Computed values

Compound, Space group, Theory, Formation energy from the elements [eV per atom]
SrCa2PbTeSe3, Pm, r²SCAN, -1.8
Sn₂CdO₂Cl₂, #12, rVV10, -1.4